First-principles data

According to DFT (PBEsol), BeZn2S3 (Imm2) has a polycrystalline transverse sound velocity of 3.372 km/s and a Debye temperature from elastic constants of 431.9 K.
According to DFT (PBEsol), Zr2MoAu (P4/mmm) (+1.5% shear strain between [100] and [001]) (remark: doubtful: differences from other cells or methods may come from unequal k-meshes, smearings or other settings; without LO-TO splitting) has a highest optical phonon frequency at Γ of 229 1/cm.
According to r2SCAN meta-GGA, NaGe2H3O5 (P1) has a static relative permittivity of 8.1.
At the vdW-DF-cx level, K2Pt3Se4 (#69) shows a calculated minimum vertical band gap of 0.826 eV.